When CsLi3O2 [P-3m1] is calculated with GLLB-SC (remark: doubtful), the hole conductivity effective mass (directional harmonic mean) is 6.090 m_0. When ordered Ga0.75Al0.25P [R3m, no. 160] (+1.2% biaxial strain in the (0001) plane) is calculated with revTPSS, the hole conductivity effective mass (directional harmonic mean) is 0.271 m_0.